Q: What does DFT-HSE06 give for UCuBa$_{2}$O$_{6}$ in I4/m?
A: The highest Cu on-site moment magnitude within atom-centered spheres is 0.74 Bohr magnetons.